Within r2SCAN, NaSrTiTaN4 (space group No. 129) is found to have a modulus of rigidity (G) of 50 GPa and a tensile modulus of 132 GPa.